[DFT-r2SCAN] cubic YMgZn2 in Fm-3m: electron-phonon resistivity at 300 K = 11.4 uOhm cm
[DFT-r2SCAN] AcTiSi3 in P63/mmc: electron-phonon resistivity at 300 K = 27.4 uOhm cm